Computed values

magnesium gold germanide MgAu₈Ge₂ in C2/m by r2SCAN meta-GGA -> EFG Vzz (Mg) -0.25 ×10²¹ V/m², (Vxx − Vyy)/Vzz at the Mg site 0.66, magnitude of e²qQ/h at the Mg site 1.19 MHz, highest ν_NQR(Mg) 0.334 MHz, EFG Vzz (Ge) 5.33 ×10²¹ V/m², (Vxx − Vyy)/Vzz at the Ge site 0.01
molybdenum manganese arsenide MoMnAs₂ in Pmn2₁ by r2SCAN meta-GGA -> EFG Vzz (Mo) 5.68 ×10²¹ V/m², (Vxx − Vyy)/Vzz at the Mo site 0.20, magnitude of e²qQ/h at the Mo site 3.02 MHz, highest ν_NQR(Mo) 0.899 MHz, EFG Vzz (Mn) 1.88 ×10²¹ V/m², (Vxx − Vyy)/Vzz at the Mn site 0.37
Rb₂NiBr₂Cl₂ in Cmmm by r2SCAN+U+rVV10 -> EFG Vzz (Rb) 1.50 ×10²¹ V/m², (Vxx − Vyy)/Vzz at the Rb site 0.19, magnitude of e²qQ/h at the Rb site 4.85 MHz, highest ν_NQR(Rb) 2.44 MHz, EFG Vzz (Ni) -16.3 ×10²¹ V/m², (Vxx − Vyy)/Vzz at the Ni site 0.15
Mg2Cu3Al in P63/mmc by r2SCAN meta-GGA -> EFG Vzz (Mg) -0.20 ×10²¹ V/m², (Vxx − Vyy)/Vzz at the Mg site 0.00, magnitude of e²qQ/h at the Mg site 0.953 MHz, highest ν_NQR(Mg) 0.286 MHz, EFG Vzz (Cu) -4.11 ×10²¹ V/m², (Vxx − Vyy)/Vzz at the Cu site 0.69
manganese rhodium iridium oxide MnRhIrO₆ in P3̄1c by r2SCAN+U -> EFG Vzz (Mn) 1.50 ×10²¹ V/m², (Vxx − Vyy)/Vzz at the Mn site 0.00, magnitude of e²qQ/h at the Mn site 12.0 MHz, highest ν_NQR(Mn) 3.59 MHz, EFG Vzz (O) -7.66 ×10²¹ V/m², (Vxx − Vyy)/Vzz at the O site 0.17
barium superoxide in C2/c by r2SCAN meta-GGA -> EFG Vzz (Ba) -6.68 ×10²¹ V/m², (Vxx − Vyy)/Vzz at the Ba site 0.91, magnitude of e²qQ/h at the Ba site 38.1 MHz, highest ν_NQR(Ba) 21.5 MHz
mercury sulfide in Pm3̄n by r2SCAN+rVV10 -> EFG Vzz (S) 2.93 ×10²¹ V/m², (Vxx − Vyy)/Vzz at the S site 0.00, magnitude of e²qQ/h at the S site 4.92 MHz, highest ν_NQR(S) 2.46 MHz
Sr₃Ca₂Pt₂ intermetallic in C2/m by r2SCAN meta-GGA -> EFG Vzz (Ca) 1.90 ×10²¹ V/m², (Vxx − Vyy)/Vzz at the Ca site 0.23, magnitude of e²qQ/h at the Ca site 1.87 MHz, highest ν_NQR(Ca) 0.399 MHz
Ba2Pd4InAs3 in P-4m2 by r2SCAN meta-GGA -> EFG Vzz (Ba) 2.46 ×10²¹ V/m², (Vxx − Vyy)/Vzz at the Ba site 0.67, magnitude of e²qQ/h at the Ba site 14.1 MHz, highest ν_NQR(Ba) 7.54 MHz, EFG Vzz (In) -5.70 ×10²¹ V/m², (Vxx − Vyy)/Vzz at the In site 0.00
copper manganese tin telluride CuMnSn₂Te₅ in Cmc2₁ by r2SCAN+rVV10 -> EFG Vzz (Cu) -0.72 ×10²¹ V/m², (Vxx − Vyy)/Vzz at the Cu site 0.36, magnitude of e²qQ/h at the Cu site 3.83 MHz, highest ν_NQR(Cu) 1.95 MHz, EFG Vzz (Mn) 1.58 ×10²¹ V/m², (Vxx − Vyy)/Vzz at the Mn site 0.16
C₉H₁₆N₃O₂P in P2₁ by r2SCAN+rVV10 -> EFG Vzz (P) -12.0 ×10²¹ V/m², (Vxx − Vyy)/Vzz at the P site 0.23
scandium aluminum boride Sc₂AlB₆ in Pbam by r2SCAN meta-GGA -> EFG Vzz (Al) -1.35 ×10²¹ V/m², (Vxx − Vyy)/Vzz at the Al site 0.23, magnitude of e²qQ/h at the Al site 4.80 MHz, highest ν_NQR(Al) 1.43 MHz
ScHf₂Co₂ intermetallic in P4/mbm by r2SCAN meta-GGA -> EFG Vzz (Sc) 5.81 ×10²¹ V/m², (Vxx − Vyy)/Vzz at the Sc site 0.00, magnitude of e²qQ/h at the Sc site 30.9 MHz, highest ν_NQR(Sc) 6.62 MHz, EFG Vzz (Hf) 15.8 ×10²¹ V/m², (Vxx − Vyy)/Vzz at the Hf site 0.51
Y₂NiAuAl₄ intermetallic in Amm2 by r2SCAN meta-GGA -> EFG Vzz (Ni) 3.37 ×10²¹ V/m², (Vxx − Vyy)/Vzz at the Ni site 0.24, magnitude of e²qQ/h at the Ni site 13.2 MHz, highest ν_NQR(Ni) 6.66 MHz
Cu₂SeCl₂ in C2/c by r2SCAN meta-GGA -> EFG Vzz (Cu) -4.96 ×10²¹ V/m², (Vxx − Vyy)/Vzz at the Cu site 0.37, magnitude of e²qQ/h at the Cu site 26.4 MHz, highest ν_NQR(Cu) 13.5 MHz, EFG Vzz (Se) 18.4 ×10²¹ V/m², (Vxx − Vyy)/Vzz at the Se site 0.28
magnesium tin iodide Mg₂SnI₆ in C2/m by r2SCAN+rVV10 -> EFG Vzz (Mg) -0.115 ×10²¹ V/m², (Vxx − Vyy)/Vzz at the Mg site 0.82, magnitude of e²qQ/h at the Mg site 0.552 MHz, highest ν_NQR(Mg) 0.150 MHz, EFG Vzz (Sn) 1.10 ×10²¹ V/m², (Vxx − Vyy)/Vzz at the Sn site 0.46
V₆MnRu intermetallic in Amm2 by r2SCAN meta-GGA -> EFG Vzz (Mn) -1.40 ×10²¹ V/m², (Vxx − Vyy)/Vzz at the Mn site 0.09, magnitude of e²qQ/h at the Mn site 11.2 MHz, highest ν_NQR(Mn) 3.34 MHz, EFG Vzz (Ru) -2.23 ×10²¹ V/m², (Vxx − Vyy)/Vzz at the Ru site 0.18
rubidium titanium fluoride Rb₃TiF₈ in Cmcm by r2SCAN meta-GGA -> EFG Vzz (Ti) 0.90 ×10²¹ V/m², (Vxx − Vyy)/Vzz at the Ti site 0.25, magnitude of e²qQ/h at the Ti site 5.39 MHz, highest ν_NQR(Ti) 1.15 MHz
lead bismuth telluride Pb₃Bi₂Te₆ in R3̄m by r2SCAN+rVV10 -> EFG Vzz (Bi) 0.165 ×10²¹ V/m², (Vxx − Vyy)/Vzz at the Bi site 0.00, magnitude of e²qQ/h at the Bi site 1.69 MHz, highest ν_NQR(Bi) 0.281 MHz
potassium copper uranium telluride K₂Cu₂UTe₄ in C2/m by r2SCAN+rVV10 -> EFG Vzz (K) -0.63 ×10²¹ V/m², (Vxx − Vyy)/Vzz at the K site 0.10, magnitude of e²qQ/h at the K site 0.919 MHz, highest ν_NQR(K) 0.460 MHz, EFG Vzz (Cu) 1.43 ×10²¹ V/m², (Vxx − Vyy)/Vzz at the Cu site 0.91
strontium iron rhodium oxide Sr₂FeRhO₆ in Fm3̄m by r2SCAN+U -> EFG Vzz (Sr) 0.00 ×10²¹ V/m², EFG Vzz (Fe) 0.00 ×10²¹ V/m², EFG Vzz (Rh) 0.00 ×10²¹ V/m², EFG Vzz (O) 9.42 ×10²¹ V/m², (Vxx − Vyy)/Vzz at the O site 0.00, magnitude of e²qQ/h at the O site 5.83 MHz
MgTa₄Rh₅ intermetallic in P4/mmm by r2SCAN meta-GGA -> EFG Vzz (Mg) 0.03 ×10²¹ V/m²
Fe2AsP3 in Pm by r2SCAN meta-GGA -> EFG Vzz (As) -18.3 ×10²¹ V/m², (Vxx − Vyy)/Vzz at the As site 0.88, magnitude of e²qQ/h at the As site 138 MHz, highest ν_NQR(As) 77.3 MHz
Ba₂Ge₂Bi in P4/mbm by r2SCAN+rVV10 -> EFG Vzz (Ba) 8.81 ×10²¹ V/m², (Vxx − Vyy)/Vzz at the Ba site 0.06, magnitude of e²qQ/h at the Ba site 50.3 MHz, highest ν_NQR(Ba) 25.2 MHz, EFG Vzz (Ge) -10.5 ×10²¹ V/m², (Vxx − Vyy)/Vzz at the Ge site 0.68
holmium nickel borocarbide in I4/mmm by r2SCAN meta-GGA -> EFG Vzz (Ni) 2.54 ×10²¹ V/m², (Vxx − Vyy)/Vzz at the Ni site 0.00, magnitude of e²qQ/h at the Ni site 9.95 MHz, highest ν_NQR(Ni) 4.97 MHz, EFG Vzz (B) -1.27 ×10²¹ V/m², (Vxx − Vyy)/Vzz at the B site 0.00
thulium molybdenum carbide Tm₂Mo₂C₃ in C2/m by r2SCAN meta-GGA -> EFG Vzz (Mo) -9.53 ×10²¹ V/m², (Vxx − Vyy)/Vzz at the Mo site 0.21, magnitude of e²qQ/h at the Mo site 5.07 MHz, highest ν_NQR(Mo) 1.51 MHz
Ag2ReCl6 in R-3 by r2SCAN+rVV10 -> EFG Vzz (Cl) 13.0 ×10²¹ V/m², (Vxx − Vyy)/Vzz at the Cl site 0.46, magnitude of e²qQ/h at the Cl site 25.7 MHz, highest ν_NQR(Cl) 13.3 MHz
CaTaO2N in Pmc21 by r2SCAN meta-GGA -> EFG Vzz (Ta) -14.2 ×10²¹ V/m², (Vxx − Vyy)/Vzz at the Ta site 0.96, magnitude of e²qQ/h at the Ta site 1088 MHz, highest ν_NQR(Ta) 210 MHz, EFG Vzz (N) -2.86 ×10²¹ V/m², (Vxx − Vyy)/Vzz at the N site 0.38
barium platinum oxide BaPt₂O₄ in I4₁/a by r2SCAN meta-GGA -> EFG Vzz (Ba) 6.23 ×10²¹ V/m², (Vxx − Vyy)/Vzz at the Ba site 0.00, magnitude of e²qQ/h at the Ba site 35.6 MHz, highest ν_NQR(Ba) 17.8 MHz, EFG Vzz (O) 8.33 ×10²¹ V/m², (Vxx − Vyy)/Vzz at the O site 0.27
Zr₃Ir₂CuZn₂Al in Amm2 by r2SCAN meta-GGA -> EFG Vzz (Cu) 3.30 ×10²¹ V/m², (Vxx − Vyy)/Vzz at the Cu site 0.39, magnitude of e²qQ/h at the Cu site 17.5 MHz, highest ν_NQR(Cu) 8.99 MHz, EFG Vzz (Zn) 2.54 ×10²¹ V/m², (Vxx − Vyy)/Vzz at the Zn site 0.66
Ga₂Al₂As₂O₉ in Pbam by r2SCAN meta-GGA -> EFG Vzz (Ga) -8.31 ×10²¹ V/m², (Vxx − Vyy)/Vzz at the Ga site 0.18, magnitude of e²qQ/h at the Ga site 34.3 MHz, highest ν_NQR(Ga) 17.3 MHz, EFG Vzz (Al) 1.26 ×10²¹ V/m², (Vxx − Vyy)/Vzz at the Al site 0.46
zirconium gold carbide Zr₃AuC₂ in P6₃/mmc by r2SCAN meta-GGA -> EFG Vzz (C) 0.29 ×10²¹ V/m², (Vxx − Vyy)/Vzz at the C site 0.00